Crystal  Case  Theory  Remark  Result
Fe + Se system (two neutral atoms in free space)  lowest state found, E(AB) − E(A) − E(B)  scalar-relativistic MP2  not checked against measurements  V(r = 2 Å) -2.108 eV
Be + Au system (two neutral atoms in free space)  lowest state found, E(AB) − E(A) − E(B)  scalar-relativistic CCSD(T)  not checked against measurements  V(r = 0.15 Å) 9143.3 eV; V(r = 0.2 Å) 5055.7 eV; V(r = 0.25 Å) 3109.0 eV; V(r = 0.3 Å) 2049.8 eV; V(r = 0.35 Å) 1401.1 eV; V(r = 0.4 Å) 980.9 eV
free pair of neutral phosphorus atoms  lowest state found, E(AB) − E(A) − E(B)  scalar-relativistic MP2  not checked against measurements  V(r = 0.4 Å) 1110.0 eV; V(r = 0.45 Å) 812.7 eV; V(r = 0.5 Å) 598.4 eV; V(r = 0.6 Å) 342.7 eV; V(r = 0.7 Å) 210.7 eV; V(r = 0.8 Å) 136.8 eV
Ti + Au system (two neutral atoms in free space)  lowest state found, E(AB) − E(A) − E(B)  scalar-relativistic LDA  not checked against measurements  V(r = 0.7 Å) 711.6 eV; V(r = 0.8 Å) 412.7 eV; V(r = 0.9 Å) 247.4 eV; V(r = 1 Å) 151.9 eV; V(r = 1.1 Å) 94.27 eV; V(r = 1.2 Å) 58.61 eV